{"compound": "reaction chain-C6* → CCCCC* + C* on Co/Si-terminated CoSi(100)", "system": "chain-C6: a chain of bare carbon atoms", "method": "harmonic transition-state theory on r2SCAN+rVV10//rev-vdW-DF2", "remark": "the same calculation in rev-vdW-DF2 missed its lab check on barriers; the surface itself rearranges; the barrier may be far too high, as the path may not begin at the reactant's lowest pose; the slab's lower magnetic state isn't used", "log10 of the reverse rate constant in s⁻¹ at 300 °C, per site at unit coverages": 8.7}
{"compound": "amorphous InGaZnO4 (cooled at 3 K/ps)", "system": "O atom (bonded to 1 In, 1 Ga and 2 Zn; 3.85 Å from the defect) at interstitial H (charge -1; as H on metal; nearest metals Zn at 1.6 Å, Ga at 2.0 Å, Zn at 2.2 Å, Zn at 2.8 Å and Ga at 2.9 Å)", "method": "r²SCAN", "remark": "such values missed their lab check; a learned potential made the glass; usually not the lowest form at this charge", "C_Q (e²qQ/h) of ¹⁷O [MHz]": -2.48, "EFG asymmetry parameter η": 0.51}
{"compound": "solid Ni(C6H9O2)2 (C6H9O2 has SMILES CC(=O)C(C)=C(C)[O-])", "system": "molecular crystal, space group P-1, 1 formula unit per primitive cell", "method": "r2SCAN+rVV10//rev-vdW-DF2", "remark": "the same calculation in rev-vdW-DF2 missed its lab check on differences between like compounds; a free molecule has an imaginary mode", "electronic energy change on sublimation (no vibrational terms) [kJ/mol]": 148.5, "heat of sublimation at 298 K [kJ/mol]": 143.2}
{"compound": "an extra Cu atom in amorphous Si2N2O", "system": "mean over cells' lowest sites", "method": "r²SCAN", "remark": "not checked against measurements; a learned potential made the glass; the guest binds to a flaw of the glass in some cells", "(1+/1−) CTL above the VBM [eV]": 1.96}